Calculated properties

compound, symmetry, case, method, ¹⁷O quadrupole coupling constant [MHz], Voronoi spin population of the atom [electrons]
alpha-Al2O3, R-3c, "Ru on Al's site, charge +1, spin 1, about C1 symmetry, nucleus: O with 3 Al at 1.87 to 2.01 Å and 1 Ru at 1.93 Å, 1.93 Å from the atom with the most spin", r²SCAN on HSE06 geometries, -3.30, 0.109